formula	space group	case	functional	remark	result	observed
KCdSb	P4/nmm	-	PBEsol	-	V/N 31.1 Å3/atom	-
SnPtS2Te2	P3m1	+2% biaxial strain in the (0001) plane, other dimensions held	rVV10	doubtful: it relaxed to a cell whose proportions differ from the given one's by over 8%	theoretical E_gap 0.00 eV	-
TaRuSb	F-43m	-	LDA	-	theoretical lowest direct band-gap energy E_dir 1.781 eV	-
NiAs-type BaO	-	-1% biaxial strain in the (10-10) plane	HSE06	-	theoretical E_gap 3.75 eV	unstrained BaO (rocksalt, Fm-3m): band gap 4.0 eV